Simulation summary

| Formula | Space group | Functional | Result |
|---|---|---|---|
| Al$_{2}$N$_{3}$Sc | No. 8 | LDA | mean distance from Sc to its 4 nearest neighbours 2.055 Å |
| C$_{2}$LiNa$_{3}$O$_{6}$ | No. 8 | PBE | volume 12.1 Å³ per atom |